First-principles data

| Formula | Case | Functional | Remark | Al 2p3/2 binding energy shift relative to the substrate peak [eV] |
|---|---|---|---|---|
| F-terminated amorphous Al₂O₃ (7.2 F nm⁻²) | surface Al atom (bonded to F and 2 O, and to Cl of the adsorbate; 1.0 Å below the adsorbate-free surface's top heavy atom) beside intact adsorbed TaCl5, adsorbed at an areal density of 0.90/nm² | HSE06 ΔSCF on r2SCAN+rVV10 geometries | its lab check passed, but had no case like this; one small patch, and a learned potential made the glass; the surface is metastable, as it has a lower form; a bond of the surface opens | -0.29 |